Computed values

We ran DFT (PBEsol) on orthorhombic Ag1 Ba1 Ga2 In1 in Imm2, orthorhombic and found that its formation energy is -0.39 eV per atom.
We ran HSE06 hybrid DFT on hexagonal Co3 Fe1 Ni3 in P6_3/m, hexagonal (remark: doubtful: it includes the strain energy of another functional's geometry) and found that its formation energy is -0.10 eV per atom.
When hexagonal Mo1 Ni3 in P6_3/mmc, hexagonal is calculated with r2SCAN meta-GGA, the formation energy is 0.01 eV per atom.
When tetragonal Ag3 Ti1 in P4/nmm, tetragonal is calculated with DFT (PBEsol), the formation energy is -0.04 eV per atom.
When tetragonal Cu1 Pt3 Rh1 in I4mm, tetragonal is calculated with BEEF-vdW, the formation energy is 0.00 eV per atom.
When URh2Si2 in Fmmm is calculated with MACE-MPA-0 (machine-learned potential), the formation energy is -0.81 eV per atom.
We ran PET-OMat-S (machine-learned potential) on monoclinic Au1 Co1 S2 in P2/c, monoclinic and found that its formation energy is -0.30 eV per atom.
We ran HSE06+D3(BJ) on orthorhombic C1 O1 P2 Se2 in P2_12_12_1, orthorhombic (remark: doubtful: it includes the strain energy of another functional's geometry) and found that its formation energy is 0.57 eV per atom.